First-principles data

[HSE12s] Pt7Cu in Fm-3m, #225: near-Fermi-level density of states (DOS, window half-width ≈ 0.4 eV) = 0.840 states/eV per atom
[HSE06] InCdGaF6 in P312, #149, neutral F self-interstitial, 27 atoms/cell: calculated gap between the highest occupied and lowest unoccupied levels = 1.615 eV, total magnetization of the cell = 1 μ_B, maximum spin magnetic moment on a single atom = 0.234 μ_B
[PET-OMAD-S (machine-learned potential)] (0 0 1)-oriented Zr4Al surface in I4/m, #87, t_film = 8.5 Å: surface energy γ = 1.60 J m-2
[r2SCAN+D3(BJ)-ATM] (1 0 0)-oriented PdGaAl surface in I4mm, #107, t_film = 8.3 Å: work function = 4.70 eV
[SOGGA11] HfCoSi in Pnma, #62: near-Fermi-level density of states (DOS, window half-width ≈ 0.4 eV) = 0.716 states/eV per atom
[r2SCAN+rVV10] (1 0 0)-oriented YCoGe2 surface in Cmcm, #63, t_film = 4.1 Å: surface energy γ = 1.45 J m-2
[vdW-DF] (11-20)-oriented FeIr2Pd surface in R-3m, #166, t_film = 4.0 Å: work function = 4.31 eV
[MEAM (force field)] FeCo2Ni in P3m1, #156: G_H = 79.20 GPa, isotropic Young's modulus in the Voigt–Reuss–Hill (VRH) scheme = 209.7 GPa, C11 = 313.3 GPa, C12 = 149.7 GPa, C13 = 131.5 GPa, C33 = 333.1 GPa
[LDA] (1 0 0)-oriented SrAu4ZnIn surface in I-4m2, #119, t_film = 3.5 Å (remark: doubtful): work function = 5.00 eV
[rVV10] Ge3Sb2Se2Te4 in Cm, #8, neutral Se on the Sb site (site 2 of 2), vs. pure elements, 33 atoms/cell: energy of formation = 0.77 eV
[r2SCAN+SOC] MoP2 in Cmc2_1, #36, Rh replacing Mo, substitution level 1/12 (remark: doubtful: the average over energy may be far from the value at the Fermi level itself, and can even change the other way): near-Fermi-level density of states (DOS, window half-width ≈ 0.4 eV) = 0.179 states/eV per atom
[HSE06+D3] AgNCO in P2_1/m, #11: calculated largest gap near E_F = 4.479 eV, calculated gap between the highest occupied and lowest unoccupied levels = 4.479 eV
[r2SCAN+rVV10] (0 1 0)-oriented TiCoNi4Al4 surface in Cm, #8, t_film = 6.1 Å: surface energy γ = 2.11 J m-2
[optB88-vdW] Y2RuNi3Ga4 in P-4m2, #115, neutral Ni vacancy (4-fold site), 30 atoms/cell: near-Fermi-level density of states (DOS, window half-width ≈ 0.4 eV) = 0.644 states/eV per atom
[r2SCAN+D3(BJ)] LaYIn6 in P4/mmm, #123, Al replacing In (next to 8 In, 2 La and 2 Y), substitution level 1/24: near-Fermi-level density of states (DOS, window half-width ≈ 0.4 eV) = 0.422 states/eV per atom
[r2SCAN+SOC] Zr2CuAl5 in Pbam, #55, Ta replacing Zr, substitution level 1/8: ΔE_sub = 1.07 eV
[mBEEF] Ba5InSi2 in Fmmm, #69, Al replacing In, substitution level 1/4 (remark: doubtful: it includes the strain energy of another functional's geometry): ΔE_sub = 0.88 eV
[r²SCAN] V3Cu2 in I4/mmm, #139: mean atomic volume = 12.5 Å^3/atom
[r²SCAN] (11-20)-oriented ScMoO2 surface in R-3m, #166, t_film = 9.1 Å (remark: doubtful: a missing or small moment may come from starting with too little spin, or none): work function = 2.52 eV
[r²SCAN] TaNbCN in P6_3mc, #186, neutral Nb on the Ta site, 32 atoms/cell: mean outward relaxation of the nearest neighbours around the defect = 0.022 Å, displacement d_max of the most displaced host atom = 0.028 Å
[BLYP] ZrSnSiGeO8 in I-4m2, #119: C33 = 372.5 GPa, C44 = 69.35 GPa, ω_max(Γ) of the simulation cell = 886.9 cm-1, mixing energy relative to Sn2SiGeO8 and Zr2SiGeO8 in the I-4m2 structure = -11.79 meV atom⁻¹, Voigt-Reuss-Hill Poisson ratio ν_VRH = 0.301, longitudinal wave speed c_L in a polycrystal = 7.036 km s⁻¹
[PET-OMat-S (machine-learned potential)] Sn8Ge4PbSi3 in Pm, #6: S-wave velocity of the polycrystalline material = 2.151 km s⁻¹, Debye temperature from elastic constants = 228.2 K
[HSE06+D3(BJ)] Hf2ZrS4Se2 in P3m1, As substituting for Se (next to 3 Hf), 1 in 8: calculated gap between the highest occupied and lowest unoccupied levels = 0.000 eV
[HSE06] Ir2Co2NiAl5 in P2/m: near-Fermi-level density of states (DOS, window half-width ≈ 0.2 eV) = 0.227 states/eV per atom